Simulation summary

We ran HSE06 + spin-orbit coupling on holes in Cd3ZnTe4 in P-43m and found that its absolute Seebeck coefficient S(T = 900 K) at doping level N = 1e+18 cm⁻³ is 620 uV/K, its absolute Seebeck coefficient S(T = 900 K) at doping level N = 1e+19 cm⁻³ is 423 uV/K, its absolute Seebeck coefficient S(T = 900 K) at doping level N = 1e+20 cm⁻³ is 232 uV/K and its absolute Seebeck coefficient S(T = 900 K) at doping level N = 1e+21 cm⁻³ is 90 uV/K.

When orthorhombic LaBSe3 in Pna21, No. 33 is calculated with r2SCAN, the elastic modulus c11 is 53.1 GPa, the elastic modulus c12 is 44.6 GPa, the elastic modulus c13 is 39.3 GPa, the elastic modulus c22 is 73.8 GPa, the elastic modulus c23 is 32.5 GPa and the elastic modulus c33 is 77.5 GPa.

When rhombohedral YBr3 in R-3, No. 148 is calculated with r2SCAN+rVV10 and r2SCAN, the frequency ω of the strongest infrared-active mode is 177 cm⁻¹, the band strength A of the most intense IR absorption is 389 km/mol, the sum of IR intensities is 553 km/mol and the maximum polar-mode LO frequency ωLO is 246 cm⁻¹.

We ran HSE06 + spin-orbit coupling on mobile electrons in rhombohedral Sr2Hf7O16 in R-3, No. 148 and found that its absolute Seebeck coefficient S(T = 600 K) at doping level N = 1e+18 cm⁻³ is -755 uV/K, its absolute Seebeck coefficient S(T = 600 K) at doping level N = 1e+19 cm⁻³ is -557 uV/K, its absolute Seebeck coefficient S(T = 600 K) at doping level N = 1e+20 cm⁻³ is -358 uV/K and its absolute Seebeck coefficient S(T = 600 K) at doping level N = 1e+21 cm⁻³ is -164 uV/K.

When alpha-BeI2 in Ibam (at 600 K) is calculated with r2SCAN+rVV10, the median mean free path Λ of thermal energy carriers is 3.8 nm, the median speed of heat-carrying phonons is 1.6 km s⁻¹ and the median lifetime of the phonons responsible for heat conduction is 2.5 ps.

When WMoTe2Se2 in P3m1 is calculated with r2SCAN+rVV10, the ω_max is 325 cm⁻¹, the zone-center wavenumber νLO of the highest longitudinal mode is 325 cm⁻¹, the mean phonon frequency is 173 cm⁻¹, the Debye temperature ΘD based on the mean phonon frequency ⟨ω⟩ is 331 K, the widest phononic band gap is 13 cm⁻¹ and the zero-point energy (ZPE) is 32.1 meV/atom.

When CsTbZnSe3 in Cmcm (at 600 K) is calculated with r2SCAN+rVV10, the median speed of heat-carrying phonons along the lowest-κ direction is 1.0 km s⁻¹ and the median lifetime of heat-carrying phonons along the direction of lowest thermal conductivity is 7.7 ps.

When monoclinic BiTeO4 in C2, No. 5 is calculated with r2SCAN (remark: signs depend on the cell's orientation), the 63 component of the linear electro-optic tensor r is -0.68 pm/V and the 52 component of the linear electro-optic tensor r is 0.34 pm/V.